rupture of the Si–N linkage of Si(NHSiH₃)₂(OH)–NHSiH₃ (a molecular model of silicon nitride) by H₃PO₄ and H₃O⁺ acting together in water, associative reaction path, 1 M etchant as a preformed complex, 3 added explicit waters
functional: ωB97M-V/SMD//B3LYP-D4
remark: this method missed its lab check; ωB97M-V's Si-N barriers are far below those from measured etch rates
gas-phase electronic term ΔE‡_gas of the Gibbs energy of activation at 25 °C: -19.1 kJ/mol
implicit solvation term in ΔG‡ (25 °C): -21.9 kJ/mol
ΔZPVE term in ΔG‡ (25 °C): 23.2 kJ/mol
thermal enthalpy contribution to ΔG‡ at 25 °C: -2.1 kJ/mol

wurtzite GaN [P63mc], As on N's site next to As on N's site, net spin 1 μB at charge +1 and 0 μB at charge 0
functional: DFT (r2SCAN)
remark: such values missed their lab check
free-to-bound emission linewidth at 0 K (electron capture in charge state +1): 0.36 eV

diffusion of the interstitial O along the coincidence interface of C54 TiSi2(001) with Si-terminated 3C-SiC(111), 3:7 commensurate surface cells, twist angle 10.7°, in-plane strains of 1.6% and 1% in SiC, axes chosen so that a < b < c
functional: RPBE
remark: the same calculation in r2SCAN missed its lab check; an idealized interface
migration activation energy Ea,m parallel to [110]: 1.60 eV
in-plane diffusion barrier ⊥ [110]: 1.60 eV
excess migration barrier over bulk for the easiest direction: 1.25 eV
migration barrier in the easiest direction minus the bulk's, plus the segregation energy: -1.02 eV

CH₃CCHC* → CH₂CCHC* + H* step on a θ-CuAl₂(101) slab with mixed Al/Cu termination
functional: harmonic transition-state theory on optB88-vdW//rev-vdW-DF2
remark: the same calculation in rev-vdW-DF2 missed its lab check on barriers
log10(kf/s⁻¹) at 200 °C: -2.0
log10(kf/s⁻¹) at 300 °C: 0.6
log10(kf/s⁻¹) at 400 °C: 2.4
log10 of the site-normalized backward rate constant in s⁻¹ at unit coverages, 300 °C: 6.1

hexagonal vanadium aluminum carbide (V₂AlC) [P6₃/mmc], (0001) facet, MAX-phase structure, 26.2 Å slab, relaxed in the 1×1 cell, cut between atomic planes 2.15 Å apart, with V outermost on one side and Al on the other, on the side cut with V outermost, for the V atom 2.21 Å below the outermost atom
functional: DFT (r2SCAN)
remark: r2SCAN probably overstates the clean faces' magnetism
vertical shift from the bulk lattice site (positive towards the vacuum): 0.00 Å
in-plane shift Δr∥ from the bulk lattice site: 0.00 Å
Bader charge: 0.99 e
closest V-C contact: 2.024 Å
site-resolved magnetic moment: 0.05 μB

a-In-Zn-O (cation ratio In:Zn = 1:1), O atom (bonded to 3 In; 3.60 Å from the defect) at an O vacancy (charge 0; the missing O was bonded to 3 In and 1 Zn; nearest metals Zn at 1.6 Å, In at 2.0 Å, In at 2.0 Å, In at 2.9 Å and In at 3.1 Å)
functional: LAK on r2SCAN geometries
remark: such values missed their lab check; a learned potential made the glass
C_Q (e²qQ/h) of ¹⁷O: 4.12 MHz

a-In-Ga-O (cation ratio In:Ga = 1:5), O atom (bonded to 1 In and 2 Ga; 3.77 Å from the defect) at an O vacancy holding one H (charge -1; as H on metal; the missing O was bonded to 1 In and 2 Ga; nearest metals Ga at 1.6 Å, Ga at 2.0 Å, In at 2.2 Å, Ga at 3.3 Å and Ga at 3.3 Å)
functional: DFT (r2SCAN)
remark: not checked against measurements; a learned potential made the glass; metals trap two of the electrons, and in HSE06 such forms are almost never as stable as charge +1; without the cell's charged background, about 0.2 eV higher per unit of positive charge; with the core hole its sign may differ
initial-state O 1s core-level shift (CLS) from the mean O binding energy in the defect-free film: 0.25 eV
ΔEB(O 1s, initial state) with respect to the same site in the defect-free cell: -0.12 eV

m-hafnium oxide, S_O–C_O center, charge +2, on the O site with 3 Hf at 2.04 to 2.14 Å, atom: S with 1 C at 1.84 Å and 6 Hf at 2.41 to 3.35 Å, part of the defect
functional: HSE06 ΔSCF on r2SCAN geometries
remark: such values missed their lab check, which had only other elements
S 2p BE shift referenced to the sulfur-on-oxygen defect with charge 0: 1.79 eV